First-principles data

β-Si3N4(0001) with 6.0 OH and 6.0 NH per nm², etch step (*N)2(*NH)SiF + HF(g) + H2O(g) → (*N)(*NH)SiF2 + *NH + H2O(g) (HF breaking the Si-N back bond (to *N), with H2O as the proton's relay), 1.50 nm² cell / r2SCAN+rVV10 (remark: the surface is metastable, as it has a lower form) / ZPE correction to the activation energy from the adsorbed state -0.03 eV / ΔZPE of the transition state relative to the separated reactants 0.14 eV / ZPE correction to the coadsorption energy of the two reactant molecules before reaction 0.17 eV / zero-point contribution to the reaction energy with reactants and products both at infinite separation 0.11 eV
N on O's site in amorphous Ga-Zn oxide (Ga:Zn = 1:5), at an O site originally bonded to Zn at 1.90 Å, Zn at 1.95 Å, Zn at 1.99 Å, Zn at 2.06 Å / r²SCAN (remark: a learned potential made the glass; not checked against measurements, and a related check on crystals missed; one site in one model) / O-vacancy filling reaction energy vs. ½N2 (q_empty = 0, q_filled = -1, EF at CBM, favorable below zero) -0.02 eV / O-vacancy filling reaction energy vs. ½N2 (q_empty = +2, q_filled = -1, EF at CBM, favorable below zero) -0.07 eV
tetragonal Pt2Si (I4/mmm, No. 139), antisite Si on the Pt sublattice (SiPt) / r2SCAN + defect scattering theory (remark: not checked against measurements; spin-orbit coupling would change it) / Tr(Δρ0)/(3c) (c → 0) 18.6 μΩ cm per at.% / dρ_0,a/dc (c → 0) 25.9 μΩ cm per at.% / c-axis residual resistivity per atomic percent in the dilute limit 3.96 μΩ cm per at.%
monoclinic (P21/c) HfO2 with Ce on 6.25% of the cation sites, clamped to the polar phase's (111) plane at +2% biaxial strain, in its own lowest orientation, one quasi-random Hf30Ce2O64 cell / HSE06 on r2SCAN+rVV10 geometries (remark: not checked against measurements) / highest occupied level relative to that of the polar Pca2_1 film, aligned at the anions -0.14 eV / ΔEC relative to the polar Pca21 film (aligned at the anions) 0.16 eV
gaseous TiFCl, name: chlorofluorotitanium / binary-encounter-Bethe (BEB) theory on Hartree-Fock orbitals with an ωB97M-V threshold (remark: not checked against measurements; Hartree-Fock's electronic state may differ from DFT's) / maximum of the total ionization cross section σ_ion(E) for electron collisions 7.45 Å² / electron kinetic energy at the ionisation cross-section peak (E_peak) 82 eV
In_Al in Al(111) (site depth 2.4 Å) / rev-vdW-DF2 (remark: this method missed its lab check on pure metals) / substitutional impurity formation energy (μ_In set by gaseous InH3 minus 3/2 H2, μ_Al by bulk solid Al) -1.46 eV / energy change on moving the impurity to this site from an equivalent site 4.7 Å below the surface -0.04 eV
amorphous In-Ga-Zn oxide (In:Ga:Zn = 2:1:1), Ga atom (with a share of the trapped electrons; neighbours O at 1.84, 1.89 and 1.95 Å; nearest metal Zn at 2.37 Å; 2.61 Å from the defect) at an O vacancy holding one H (charge -1; as H on metal; the missing O was bonded to 3 In and 1 Ga; nearest metals In at 1.8 Å, In at 2.4 Å, Ga at 2.6 Å, In at 3.5 Å and In at 3.6 Å) / r2SCAN ΔSCF (remark: not checked against measurements; a learned potential made the glass; it may ionize in a larger cell; metals trap two of the electrons, and in HSE06 such forms are almost never as stable as charge +1; includes a lasting rearrangement of the glass; without the cell's charged background, about 0.2 eV higher per unit of positive charge) / Ga 2p core-level binding energy shift relative to the Ga average in the defect-free film -1.08 eV
F-terminated α-Al2O3(0001) (15.3 F/nm²), ligand transfer F* + BBr3 → Br* + BFBr2, which hands Br to a top Al atom (originally bonded to 3 O and 3 F), surface unit cell of 1.37 nm² / r2SCAN+rVV10 (remark: this method missed its lab check on barriers; a surface atom is also pulled from its site) / activation energy from the adsorbed state 2.74 eV / transition state energy with respect to the separated reactants 2.41 eV / ETS − E_products(ads) 0.70 eV / effective activation energy Ea,eff (largest uphill climb from any state to a later one, desorption included) 2.74 eV
*SiCl3F → *SiCl2F + *Cl on Mo3Si(110) (Si-terminated) / optB88-vdW//rev-vdW-DF2 (remark: not checked against measurements) / ΔE_rxn (species adsorbed separately) -1.04 eV
methyl-functionalized amorphous SiO2 (model of SiOCH) with 2.8 Si-CH3/nm² and 1.4 OH/nm², reaction O-H* + benzaldehyde → O-(benzaldehyde·H)*, 1.45 nm² surface unit cell / r2SCAN+rVV10 (remark: one patch of a glass that a learned potential made; the slab may have a lower form) / dTS(H–O) of the bond formed in the reaction 1.00 Å / dTS(C–O) of the bond formed in the reaction 2.19 Å / dTS(O–H) of the bond cleaved in the reaction 1.76 Å / lower bound on the imaginary frequency of the transition state 258 cm⁻¹ / ΔZPE‡ relative to the separated reactants 0.06 eV
amorphous multicomponent oxide with In, Ga and Zn cations in a mole ratio of 1:4:1, In atom (neighbours O at 2.06, 2.07, 2.10 and 2.13 Å; nearest metal Ga at 3.27 Å; 4.16 Å from the defect) at an O vacancy (charge +1; the missing O was bonded to 1 In, 1 Ga and 1 Zn; nearest metals In at 2.0 Å, Ga at 2.1 Å, Zn at 2.2 Å, Ga at 3.3 Å and Ga at 3.7 Å) / HSE06 on r2SCAN geometries (remark: a learned potential made the glass; this form is never the stable one in HSE06) / Ns↑ − Ns↓ in the atom's PAW sphere 0.001 electrons / p-orbital spin population in the atom's PAW sphere 0.000 electrons / d-orbital spin population in the atom's PAW sphere 0.000 electrons
CoSi2(111) (bare, Si-Co-Si termination), surface Si atom (bonded to 3 Co and 3 Si, and to C of the adsorbate; 0.6 Å above the adsorbate-free surface's top heavy atom) beside intact adsorbed acetone, surface coverage 0.91 nm⁻² / PBEsol ΔSCF on r2SCAN+rVV10 geometries (remark: its lab check passed, but had no case like this; a bond of the surface opens) / Si 2p3/2 core-level binding energy (CLBE, Fermi-level reference, aligned to one measured peak) 99.48 eV / Si 2p3/2 binding energy shift relative to the substrate peak -0.10 eV
the gas-phase dissociation InH2Ph⁻ → InH2 + Ph⁻ / ωB97M-V//ωB97X-D3(BJ) (remark: not checked against measurements) / energy change on dissociation at 0 K 2.73 eV
2H-MoS2 (P63/mmc, No. 194), Er-on-Mo substitution (ErMo), using elemental reference phases for the atomic chemical potentials / rev-vdW-DF2 with HSE06 band edges (remark: the guest's 4f shell is frozen; not checked against measurements) / defect formation enthalpy with the Fermi energy at midgap 0.26 eV / thermodynamically stable charge state at EF = E_VBM + Eg/2 -1 e
cyclo[CCCH2CH2CCCH2CH2] adsorbed on Ir(211) / RPBE//rev-vdW-DF2 (remark: the same calculation in rev-vdW-DF2 missed its lab check) / ΔEf [CH4(g)/H2(g) reference] 9.64 eV
pseudomorphic Ti on Pd(110), 1 monolayer / r2SCAN+rVV10 (remark: the slab's magnetism may be an artefact) / vacuum level relative to the Fermi level 3.46 eV / nearest-neighbor distance from the first layer to substrate Pd 2.49 Å / Bader charge per atom in the first layer 1.10 e / magnitude of the topmost atomic layer's Hirshfeld magnetic moment per atom (spin only) 1.00 Bohr magnetons / d-band center of the topmost atomic layer (EF = 0) 0.69 eV